DFT results

- gaseous Cu(thd), name: (2,2,6,6-tetramethyl-3,5-heptanedionato)copper: ωB97X-D3(BJ) zero-point energy E_ZP 7.737 eV
- gaseous AlBr⁺, doublet, cation of: aluminium monobromide: ωB97X-D3(BJ) zero-point energy E_ZP 0.030 eV, harmonic vibrational frequency 479 1/cm
- gaseous Mo(CO)4(NH3), name: amminetetracarbonylmolybdenum: ωB97X-D3(BJ) zero-point energy E_ZP 1.948 eV
- gaseous AsOI2, name: diiodooxoarsenic: ωB97X-D3(BJ) zero-point energy E_ZP 0.116 eV
- gaseous CuH⁺, doublet, cation of: copper monohydride: ωB97X-D3(BJ) zero-point energy E_ZP 0.101 eV, harmonic vibrational frequency 1625 1/cm
- gaseous ScHEt2⁺, doublet, cation of: diethylhydridoscandium: ωB97X-D3(BJ) zero-point energy E_ZP 3.554 eV
- gaseous YHEt2⁻, doublet, rearranged, anion of: diethylhydridoyttrium: ωB97X-D3(BJ) zero-point energy E_ZP 3.504 eV
- gaseous Ta(CF3)F4, name: tetrafluoro(trifluoromethyl)tantalum: ωB97X-D3(BJ) zero-point energy E_ZP 0.612 eV
- gaseous SnO(OH)2⁺, doublet, cation of: dihydroxooxotin: ωB97X-D3(BJ) zero-point energy E_ZP 0.783 eV, min. harmonic vib. freq. 137 1/cm, maximum harmonic vibrational wavenumber 3803 1/cm
- gaseous VCp⁺, quartet, cation of: (cyclopentadienyl)vanadium: ωB97X-D3(BJ) zero-point energy E_ZP 2.320 eV
- gaseous Mo(CO)2(CNMe)⁺, doublet, cation of: dicarbonyl(methyl isocyanide)molybdenum: ωB97X-D3(BJ) (remark: a ground state's spin is unsure) zero-point energy E_ZP 1.759 eV
- gaseous Si(CH2Ph)Cl3⁻, doublet, anion of: (benzyl)trichlorosilane: ωB97X-D3(BJ) zero-point energy E_ZP 3.374 eV